isolated Ru⁰–Te⁰ atom pair, lowest state found, referenced to the free atoms
functional: scalar-relativistic r2SCAN
remark: not checked against measurements
interatomic potential at 1.4 Å: 45.94 eV
interatomic potential at 1.5 Å: 28.46 eV
interatomic potential at 1.6 Å: 17.10 eV
interatomic potential at 1.8 Å: 4.854 eV
interatomic potential at 2 Å: -0.658 eV
interatomic potential at 2.2 Å: -2.763 eV